[B2GP-PLYP-D3(BJ)//ωB97X-D3(BJ)] gas-phase DI channel e⁻ + ZnH(CF3) → 2e⁻ + Zn(CF3)⁺ + H (remark: not checked against measurements): thermodynamic threshold (T = 0 K) = 11.48 eV